Compound	Symmetry	Case	Functional	Remark	Largest spin moment on one atom [μB]
MnAsSe	-	(001)-oriented slab, roughly 8 angstroms thick, using the ordered phase's crystallographic axes	HISS	-	3.960
orthorhombic MoGa2SbO8	#65	-	HSE06	not the ground state	0.892